First-principles data

Compound	Symmetry	Case	Method	Remark	Result
SiC	F-43m	Cu_Si at the Si core of the Lomer edge dislocation, Burgers vector 1/2⟨110⟩, line along ⟨110⟩, glide plane (001), core structure: 5/7 ring, one defect per 12.3 Å of line	HSE06 on r2SCAN geometries	the same calculation in r2SCAN missed its lab check in Si; the crystal between the cell's cores is strongly sheared	defect–dislocation binding energy at EF = EV + 0.34 eV, positive for attraction 1.60 eV; defect–dislocation binding energy at EF = EV + 2.18 eV, positive for attraction 1.48 eV
Si	Fd-3m	Ag interstitial at the perfect 60° dislocation, Burgers vector 1/2⟨110⟩, line along ⟨110⟩, glide plane (111), core structure: glide set, with a 5/7 ring and its core atoms paired along the line, one defect per 15.4 Å of line	HSE06 on r2SCAN geometries	the same calculation in r2SCAN missed its lab check	Eb to the dislocation (q = +1, Eb > 0 attractive) 1.43 eV
Ge	Fd-3m	He interstitial at the perfect screw (0°) dislocation, Burgers vector 1/2⟨110⟩, line along ⟨110⟩, core structure: glide set, reconstructed with a double period, one defect per 16.1 Å of line	dielectric-dependent r2SCAN hybrid on r2SCAN geometries	the same calculation in r2SCAN missed its lab check in Si; the clean core has a lower form, which was corrected for; an electronic state is unsure	Eb to the dislocation (q = 0, Eb > 0 attractive) 0.52 eV
GaAs	F-43m	interstitial H at the As core of the Frank partial of vacancy type, Burgers vector 1/3⟨111⟩, line along ⟨110⟩, fault plane (111), lowest core structure found, one defect per 16.0 Å of line	HSE06 on r2SCAN geometries	the same calculation in r2SCAN missed its lab check in Si; the clean core has a lower form, which was corrected for; includes the potential of a charged line, which depends on the cell	Eb to the dislocation (q = +1, Eb > 0 attractive) 1.46 eV; Eb to the dislocation (q = -1, Eb > 0 attractive) 1.65 eV